| formula | space group | case | theory | remark | result |
|---|---|---|---|---|---|
| Ag₂TeI₆ | P3̄1m | - | PBEsol+D3 | doubtful | m_e* 0.64 m0 |
| Zr6AlC4 | P21/m | - | DFT-PBEsol | - | mean density of states in a window of roughly ±0.4 eV centred on E_F 0.363 states/eV per atom |
| Ni₅Cu₄ | I4/mmm | neutral v_Cu defect, 27-atom supercell, Ni-rich conditions | MACE-MPA-0 (machine-learned potential) | - | E_form 1.5 eV |
| Zr₂PdSi₂ | Immm | - | DFT-PBEsol | - | formation enthalpy -1.0 eV per atom |
| Hf₃TiN₄ | P4/mmm | neutral v_Hf defect (site 2 of 2), supercell size: 32 atoms | DFT (r2SCAN) | - | mean density of states in a window of roughly ±0.4 eV centred on E_F 0.341 states/eV per atom |
| LaNiRuGe2 | I-4m2 | neutral La-on-Ru antisite, 25-atom cell, from the pure elements | optB86b-vdW | doubtful: it includes the strain energy of another functional's geometry | E_form 1.7 eV |
| Zr2BTe | P63/mmc | (11-20) surface, 9.0 Å film | DFT (r2SCAN) | - | surface energy per unit area 1.7 J/m2 |
| Sn2OF2 | C2/m | neutral O vacancy, 30-atom cell | EV93 | - | calculated largest spacing between adjacent energy levels near the Fermi level 1.538 eV; calculated ε(lowest unoccupied) − ε(highest occupied) 1.538 eV |